Crystal & Symmetry & Method & Result \\
\hline
LiSrGdS3 & C2/m, #12 & DFT (r2SCAN) & mean net atomic charge of Li from Bader analysis 0.90 e; mean net atomic charge of Sr from Bader analysis 1.55 e; mean net atomic charge of Gd from Bader analysis 1.92 e; mean net atomic charge of S from Bader analysis -1.46 e \\
FeNiPtCu & I-4m2, #119 & DFT (r2SCAN) & mean net atomic charge of Fe from Bader analysis 0.74 e; mean net atomic charge of Ni from Bader analysis 0.05 e; mean net atomic charge of Pt from Bader analysis -0.93 e; mean net atomic charge of Cu from Bader analysis 0.13 e \\